{"compound": "low-density amorphous InGaZnO₄ (5.53 g/cm³)", "system": "O atom (bonded to 1 In, 1 Ga and 1 Zn at 1.90 to 2.09 Å), defect-free, quenched sample 7", "method": "LAK on r2SCAN geometries", "remark": "such values missed their lab check; a learned potential made the glass", "electric quadrupole coupling constant C_Q of the O-17 nucleus [MHz]": 3.68}
{"compound": "α-cristobalite SiO₂(101) slab terminated by 2.4 Me3SiO and 2.4 OH groups per nm² of surface", "system": "Al atom (bonded to O and 2 C, and to O of the surface) of intact adsorbed AlMe2(OiPr), coverage 0.61 per nm²", "method": "r2SCAN ΔSCF on r2SCAN+rVV10 geometries", "remark": "not checked against measurements; one of several forms of this termination", "shift in aluminum 2p3/2 binding energy from that of aluminum bonded to O and 2 C in dimethylaluminium isopropoxide vapour [eV]": -1.88, "initial-state part of the Al 2p3/2 shift (relative to Al bonded to O and 2 C in gaseous AlMe2(OiPr)) [eV]": -0.93, "final-state (screening) part of the Al 2p3/2 shift (relative to Al bonded to O and 2 C in gaseous AlMe2(OiPr)) [eV]": -0.95}
{"compound": "*CH₂CHCCH → *CH₂CHCC + *H over Ru(101̄5)", "method": "rev-vdW-DF2", "TS C···H distance (bond cleavage) [Å]": 1.53, "ν‡ (magnitude of the imaginary frequency, fixed slab) [1/cm]": 770, "q_Bader(ads) at the TS [e]": -0.83, "ZPE(TS) − ZPE(reactant state) [eV]": -0.10}